Computed values

According to PBEsol on HSE06 geometries, the Cr(i)–Al(Si) center in diamond cubic silicon [Fd-3m, No. 227] (charge +1, spin 2, about Cs symmetry, nucleus: Cr with 1 Al at 2.48 Å and 9 Si at 2.53 to 2.83 Å, part of the defect and with the most spin) (remark: not checked against measurements) has a quadrupole coupling eQVzz/h of ⁵³Cr of 9.53 MHz.